The etch step Cl2(g) → Cl (on a further Ge) + Cl (on the site's own Ge), with the surface's Ge-Ge and Ge-Ge parted, and Ge-H formed (the first reaction of Cl2 near the Ge-Ge chain bond of (*Ge)(*GeH)2GeH) on Ge(110), with one H on each top Ge atom (1.36 nm² cell) was studied in rev-vdW-DF2//r2SCAN+rVV10 (remark: not checked against measurements), where its adsorption energy E_ads before reaction (negative = exothermic) equals -0.25 eV and its ΔE (separated reactants → product) equals -1.40 eV.
Within RPBE//r2SCAN+rVV10, the reaction O-H* + SiMe2Cl2 → O-SiMe2Cl* + HCl (first ligand exchange) on OH-functionalized amorphous SiO2 (4.1 groups/nm²) (1.45 nm² supercell) (remark: not checked against measurements; one patch of a glass that a learned potential made) is found to have an adsorption energy E_ads of the reactant (negative = exothermic) of 0.11 eV, an overall reaction energy ΔE (isolated reactants → isolated products) of 0.08 eV, a reaction energy ΔE at the best site sampled, with reactants and products at infinite separation of -0.03 eV, a reaction energy from isolated reactants to adsorbed products (before desorption) of 0.09 eV and a desorption energy of the gaseous byproduct of -0.01 eV.